{"formula": "Y2ZnMnO6", "sg": "No. 12", "case": "Sb on the Mn site, 1 in 4", "xc": "r2SCAN+rVV10", "substitution energy [eV]": 2.75}
{"formula": "ordered Ga0.5Al1.5NAs", "sg": "No. 6", "case": "Si on the Al site (site 1 of 3), 1 in 12", "xc": "PBEsol", "substitution energy [eV]": 1.65}
{"formula": "K2MnF6", "sg": "No. 225", "case": "Cs on the K site, 1 in 8", "xc": "PBEsol", "substitution energy [eV]": 0.04}
{"formula": "SnSSe", "sg": "No. 186", "case": "Ga on the Sn site, 1 in 8", "xc": "MACE-MPA-0+D3(BJ) (machine-learned potential)", "substitution energy [eV]": 0.25}